First-principles data

| formula | case | functional | final-state length of the newly formed Ge–F bond [angstrom] |
|---|---|---|---|
| Ge(111) surface with each topmost Ge atom bonded to one Cl atom | etch step (*Ge)3GeCl + F(g) → (*Ge)2GeClF + *Ge• (F• breaking the Ge-Ge back bond), cell area 1.25 nm² | r²SCAN+rVV10 | 1.78 |